interstitially incorporated O2 molecule in underdense amorphous InGaZnO4 (density 4.75 g cm⁻³), at a site beside a void where it rests at charge 0 as a triplet O2 molecule, with O bonded to Zn at 2.42 Å, and O bonded to no metal / r²SCAN (remark: a learned potential made the glass; not checked against measurements, and a related check on crystals missed; one site in one model) / (0/2-) defect level below the bottom of the conduction band 0.22 eV